First-principles data

Task: estimate the DFT (r2SCAN) result for LaY4Al2 (R-3m).
Answer: La 5d PDOS at E_F (states/eV/La atom) 1.02, La 4f PDOS at E_F (states/eV/La atom) 0.069, Y 4d PDOS at E_F (states/eV/Y atom) 0.84 and Al 3p PDOS at E_F (states/eV/Al atom) 0.28